Calculated properties

[PBEsol ΔSCF on r2SCAN+rVV10 geometries] hydrogen-free diamond(100) (2×1) symmetric-dimer surface, C atom (in C5H7O2; bonded to 2 O and 2 C) of reacted acetylacetone (enol) (split into C5H7O2 (on C) and H (on C)), coverage 0.99 per nm² (remark: not checked against measurements; other products may be lower): C 1s core-level shift relative to C bonded to O and 2 C in gas-phase Hacac (heavy-atom neighbors at 1.25, 1.43 and 1.50 Å) = 0.33 eV
[PBEsol on r2SCAN geometries] IrAl (Pm-3m), Cu migration by the vacancy mechanism, on Ir's site, paired with a vacancy of Ir (remark: the same calculation in r2SCAN missed its lab check; may not be converged with the cell's size; an upper bound): activation energy of diffusion at a fixed vacancy concentration = 4.57 eV
[PBE0-D3(BJ)//ωB97X-D3(BJ)] the product complex of the gas-phase ligand exchange AlF3 + SnCl4 → AlClF2 + SnCl3F, singlet (remark: not checked against measurements): relative enthalpy at 298 K (vs. separated reactants) = -65.1 kJ mol⁻¹
[PBEsol ΔSCF on r2SCAN+rVV10 geometries] (100)-oriented Si0.5Ge0.5 in the 2×1 dimer reconstruction with one chemisorbed Cl at every dimer atom, surface Ge atom (bonded to 2 Si and Ge, and to I of the adsorbate; 2.1 Å below the adsorbate-free surface's top heavy atom) beside reacted SiH2I2 (split into ClH2ISi (with Cl from the slab, with no bond to the surface) and I (on Ge)), coverage 0.82 per nm² (remark: its lab check passed, but had no case like this; one random arrangement of the alloy; a 3p hole stands in for the 3d one; other products may be lower): EB(Ge 3d5/2) (adsorbate-free surface E_vac = 0, calibrated to one experimental line) = 35.28 eV, Ge 3d5/2 core-level shift with respect to the substrate line = 0.32 eV
[r2SCAN+rVV10] an O vacancy near the interface of GeO2 on Ge(001), 2.1 Å into the amorphous GeO2 from interface 1, total charge 0, reaction: Ge-Ge + HF → Ge-F + H-Ge (remark: one path at one site in one model; the reactants have a lower arrangement; not checked against measurements): energy change from the isolated neutral site and gaseous HF to the initial state = -0.42 eV
[HSE06 on r2SCAN geometries] amorphous ternary oxide containing indium and zinc in a mole ratio of 1 to 1, O atom (bonded to 3 In and 1 Zn; 2.45 Å from the defect) at interstitial H (charge -1; as H on metal; nearest metals Zn at 1.6 Å, Zn at 1.7 Å, In at 3.3 Å, Zn at 3.5 Å and In at 3.6 Å) (remark: such values missed their lab check; a learned potential made the glass; usually not the lowest form at this charge): oxygen-17 quadrupolar coupling C_Q = 1.42 MHz
[DFT (r2SCAN)] tetragonal ruthenium oxide (P42/mnm), rutile-type structure, in shear on (110) along [001], other stresses relaxed (remark: run without spin, though a magnetic state lies lower at the highest stress; past the first instability in r2SCAN): d_min(Ru–O) at peak stress (neighbor pairs of the unstrained lattice) = 1.86 Å, length of the longest original Ru–O bond at the stress maximum = 2.11 Å
[PBEsol on r2SCAN geometries] bare tetragonal SrTiO3(001), TiO2-ended, recoil ejection of Sr from the surface, kick along the outward normal to the Sr atom, which has 12 Sr-O bonds to the surface and lies 1.85 Å below the highest atom, 1.21 nm² cell at 0 K (remark: not checked against measurements): energy cost of removing a neutral strontium atom with all atomic positions fixed = 10.16 eV